Calculated properties

crystal  case  theory  remark  surface relaxation of the metal-layer spacing d_3,4 compared with the bulk crystal (first layer outermost, mean of both surfaces) [%]
isolated slab with 8 metal-atom layers built from bulk ferroelectric Pca21 Hf0.5Zr0.5O2 in the (010) orientation  2 H2O adsorbed for every 27 Å² of each face, alternately stacked Hf and Zr planes, polar direction parallel to c  r²SCAN+rVV10  not checked against measurements  -0.2